DFT results

| crystal | space group | system | functional | electronic MFP λe (T = 300 K) [nm] |
|---|---|---|---|---|
| fluorite-type In2Pt | - | - | DFT (PBEsol) | 17.23 |
| W-Nb-Mo compound WNbMo2 | Fm-3m | lattice parameters set to TaNbMo2 values | DFT (PBEsol) | 15.77 |
| body-centered cubic vanadium metal | - | - | DFT (PBEsol) | 1.529 |
| Zr-Nb-Mo compound ZrNbMo2 | Fm-3m | - | r2SCAN meta-GGA | 4.777 |
| rock-salt lutetium monosulfide | Fm-3m | - | DFT (PBEsol) | 4.466 |
| La-In compound LaIn3 | Pm-3m | - | DFT (PBEsol) | 8.394 |
| platinum | - | - | r2SCAN meta-GGA | 5.087 |
| iridium | - | - | r2SCAN meta-GGA | 8.481 |